According to r²SCAN+rVV10 shifted to the HSE06 gap, Au(H5O2)(NO3)4·H2O in C2/c has a refractive index n along [010] at λ = 589 nm of 1.71, a refractive index at 13° from [001] at a wavelength of 589 nm of 1.83 and an index of refraction at 589 nm along a principal axis tilted 40° from a of 1.90.
At the r²SCAN shifted to the HSE06 gap level, Cr₂EuRbO₈ in C2/m shows a refractive index at 589 nm for light polarized almost perpendicular to the bc plane of 1.85, a refractive index n along [010] at λ = 589 nm of 1.86 and a refractive index at 5° from [001] at a wavelength of 589 nm of 1.87.
At the r²SCAN shifted to the HSE06 gap level, NpAcBaO₆ in P3̄1c shows a n_⊥c (λ = 589 nm) of 2.09 and a real part of the refractive index for E ∥ c at 589 nm of 1.93.
At the r²SCAN+U shifted to the HSE06 gap level, LiTiSi2O6 in C2/c shows an index of refraction at 589 nm along a principal axis tilted 48° from a of 1.74, a refractive index n along [010] at λ = 589 nm of 1.76 and a refractive index at 28° from [001] at a wavelength of 589 nm of 1.77.